| Compound | Symmetry | Method | Mass density [g/cm^3] | E_compound − E_competing phases [meV per atom] | Density of states at the Fermi level [per eV per atom] |
|---|---|---|---|---|---|
| manganese copper phosphide MnCuP | P-62m | r2SCAN | 6.14 | 23 | 0.11 |